Calculated properties

| formula | symmetry | case | method | remark | result | measured |
|---|---|---|---|---|---|---|
| ordered MgS0.25Se0.25Te0.5 | Amm2, No. 38 | - | r²SCAN+rVV10 | doubtful | harmonic mean of the directional hole effective masses 0.528 m₀ | - |
| GeSSe | - | freestanding sheet, keeping the SnSSe lattice | PBE | doubtful | harmonic mean of the directional hole effective masses 0.459 m₀ | - |
| γ-TaNO | - | uniaxially strained by +0.8% along [001] | PBEsol | doubtful | harmonic mean of the directional hole effective masses 1.077 m₀ | - |
| MgO | P42/mnm, No. 136 | uniaxially strained by +2% along [001] | PBEsol | - | harmonic mean of the directional hole effective masses 1.984 m₀; total energy per atom referenced to zero strain 1.710 meV atom⁻¹; uniaxial stress (tension positive) 2.272 GPa | - |
| ordered W0.5Mo0.5Se2 | - | freestanding sheet, in-plane εxx = εyy = +0.5% | PBEsol | - | harmonic mean of the directional hole effective masses 0.523 m₀; total energy per atom referenced to zero strain 0.546 meV atom⁻¹; average in-plane stress σ2D (+ tensile, − compressive) 0.731 N/m | - |
| ordered Al0.5In0.5N | Cm, No. 8 | biaxially strained by +1.5% in the (001) plane | PBEsol | - | harmonic mean of the directional hole effective masses 0.369 m₀; total energy per atom referenced to zero strain 4.843 meV atom⁻¹; mean in-plane stress σ∥ (positive = tensile) 3.984 GPa | - |
| InScAsCl | R3m | - | optB88-vdW | - | harmonic mean of the directional hole effective masses 1.246 m₀ | - |
| Cs6OCl4 | R-3c, No. 167 | keeping the Cs6OBr4 lattice | LAK | doubtful | harmonic mean of the directional hole effective masses 6.147 m₀ | - |
| Zr3Hf3N8 | Imm2 | - | PBE | doubtful | harmonic mean of the directional hole effective masses 0.650 m₀ | - |
| In2GeSnO7 | Cm, No. 8 | - | LDA | doubtful | harmonic mean of the directional hole effective masses 4.059 m₀ | - |
| Zn3SeTe2 | P3m1, No. 156 | - | rev-vdW-DF2 | - | harmonic mean of the directional hole effective masses 0.203 m₀ | - |
| wurtzite AlSb | - | biaxially strained by -0.5% in the (11-20) plane | GLLB-SC | - | harmonic mean of the directional hole effective masses 0.289 m₀ | unstrained AlSb (F-43m): hole mass = 0.4 m_e (mean value) |
| NaLiSe2 | P3m1 | - | PBEsol | doubtful: the gap is so narrow that the bands may be inverted | harmonic mean of the directional hole effective masses 0.914 m₀ | - |
| LiAgF2 | R-3m, No. 166 | uniaxially strained by -1% along [1-100] | PBE | doubtful | harmonic mean of the directional hole effective masses 1.103 m₀ | - |
| YGaAl2N4 | P-42m, No. 111 | +5.4% [110]/[001] shear strain | PBEsol | - | harmonic mean of the directional hole effective masses 1.832 m₀; total energy per atom referenced to zero strain 8.421 meV atom⁻¹; shear stress 4.056 GPa | - |
| SnPb3O4 | I4mm, No. 107 | biaxially strained by -1.2% in the (001) plane | SCAN | - | harmonic mean of the directional hole effective masses 1.794 m₀ | - |
| HfSiC2 | P3m1 | - | LDA | - | harmonic mean of the directional hole effective masses 0.759 m₀ | - |
| Cu2PbO2 | C2/c | -2.25% biaxial strain in the (001) plane, other dimensions held | PBE | doubtful | harmonic mean of the directional hole effective masses 1.422 m₀ | - |
| AlBN2 | R3m | - | LDA | doubtful | harmonic mean of the directional hole effective masses 0.722 m₀ | - |
| ordered In0.25Ga0.75S | P3m1, No. 156 | - | LDA | - | harmonic mean of the directional hole effective masses 0.307 m₀ | - |
| ZrGeSi4N8 | Pm | -1.2% biaxial strain in the (001) plane | PBE | doubtful | harmonic mean of the directional hole effective masses 1.406 m₀ | - |
| W3MoSe8 | Imm2 | - | PBE+D3(BJ) | - | harmonic mean of the directional hole effective masses 0.867 m₀ | - |
| HfSn3S8 | R-3m, No. 166 | -1.5% axial strain along [1-100] at fixed cross-section | PBE | - | harmonic mean of the directional hole effective masses 0.938 m₀; total energy per atom referenced to zero strain 1.399 meV atom⁻¹; uniaxial stress (tension positive) -1.151 GPa | - |
| nitratine (NaNO3) | R-3c | +1% uniaxial strain along [11-20] | PBEsol | doubtful | harmonic mean of the directional hole effective masses 6.859 m₀ | - |
| ordered Hf0.5Ti0.5SiO4 | Immm, No. 71 | - | PBEsol+U | - | harmonic mean of the directional hole effective masses 1.679 m₀ | - |
| SnSi3O8 | P2/m | +1.5% uniaxial strain along [001] | PBEsol | - | harmonic mean of the directional hole effective masses 1.383 m₀; total energy per atom referenced to zero strain 1.475 meV atom⁻¹; uniaxial stress (tension positive) 3.794 GPa | - |
| SrTiO3 | P63/mmc, No. 194 | uniaxially strained by +1% along [1-100] | r2SCAN | - | harmonic mean of the directional hole effective masses 1.591 m₀; total energy per atom referenced to zero strain 0.711 meV atom⁻¹; uniaxial stress (tension positive) 1.933 GPa | - |
| LaScTa2Se8 | Cm, No. 8 | - | r2SCAN | - | harmonic mean of the directional hole effective masses 2.289 m₀ | - |
| Mg6SSe3Te2 | P3m1 | - | r2SCAN | - | harmonic mean of the directional hole effective masses 0.552 m₀ | - |
| Pb2ScNbO6 | Pmm2, No. 25 | - | PBEsol | doubtful | harmonic mean of the directional hole effective masses 0.544 m₀ | - |
| BaSnZr2O6 | Pmm2, No. 25 | biaxially strained by +1% in the (001) plane | PBEsol | doubtful | harmonic mean of the directional hole effective masses 2.206 m₀ | - |
| defect chalcopyrite ZnGa2Se4 | - | biaxially strained by +3% in the (001) plane | GLLB-SC | - | harmonic mean of the directional hole effective masses 0.465 m₀ | - |